Crystal & System & Theory & Remark & Initial-state O 1s binding-energy shift (relative to its element's mean in the defect-free film) [eV] & Initial-state O 1s binding-energy shift (relative to the same atom without the defect) [eV] \\
\hline
amorphous InGaZnO$_4$ with a low mass density of 4.75 g cm⁻³ & O atom (bonded to 2 In and 1 Zn; 2.51 Å from the defect) at interstitial H (charge -1; as H on metal; nearest metals In at 1.9 Å, Zn at 1.9 Å, In at 2.3 Å, Ga at 3.1 Å and In at 3.3 Å) & DFT (r2SCAN) & not checked against measurements; a learned potential made the glass; usually not the lowest form at this charge; includes a lasting rearrangement of the glass; without the cell's charged background, about 0.2 eV higher per unit of positive charge; with the core hole its sign may differ & -0.70 & -0.36 \\